Computed values

| Formula | Case | Theory | Remark | Result |
|---|---|---|---|---|
| a free-standing (-111) film of 2 cation layers cut from monoclinic (P21/c) HfO2 | with 4 × (O replaced by 2 F) on each face per 44 Å² cell | r²SCAN+rVV10 | not checked against measurements; it may have no barrier to the lower form; only metastable | cation layer 1–2 spacing (surface layer = 1, avg. of both sides) 3.402 angstrom |
| substrate-free Hf₀.₅Zr₀.₅O₂ film 5 cation layers thick, cut parallel to the (110) plane of the tetragonal P42/nmc crystal | indexed on a 3.6 × 3.6 × 5.2 Å cell, Hf and Zr in alternate planes, bare | r²SCAN+rVV10 | not checked against measurements; the film left that phase as it relaxed, and what it became depends on the search | interlayer separation Δz between cation planes 1 and 2 (plane 1 on the higher-vacuum-level side) 2.670 angstrom; interlayer separation Δz between cation planes 2 and 3 (plane 1 on the higher-vacuum-level side) 2.649 angstrom; interlayer separation Δz between cation planes 3 and 4 (plane 1 on the higher-vacuum-level side) 2.665 angstrom; interlayer separation Δz between cation planes 4 and 5 (plane 1 on the higher-vacuum-level side) 2.653 angstrom |